When a neutral Mo vacancy (site 2 of 2) in Ta2Mo2CN3 in P3m1 (32-atom cell, from the pure elements) is calculated with DFT-PBEsol, the formation energy is 1.28 eV.